an O vacancy near the interface of SiO2 on the polar faces of 4H-SiC (model 3) (5.6 Å into the amorphous SiO2 from interface 1, the Si face, (0001), of 4H-SiC against SiO2, total charge 0, reaction: Si-Si + H2 → Si-H + H-Si) was studied in r2SCAN + harmonic transition-state theory (remark: one path at one site in one model; may include a change elsewhere in the stack; only H's modes are counted; no tunnelling; not checked against measurements), where its forward-rate isotope ratio, H over D, at T = 125 °C equals 1.4, its forward-rate isotope ratio, H over D, at T = 400 °C equals 1.7, its ratio of reverse rate constants for H and D, kr(H)/kr(D), at 125 °C equals 2.2 and its ratio of reverse rate constants for H and D, kr(H)/kr(D), at 400 °C equals 1.8.